Formula  Space group  System  Method  Mean atomic volume [Å³ per atom]
RbC8  P6/mmm  -2% biaxial strain in the (0001) plane  GGA-PBEsol  12.9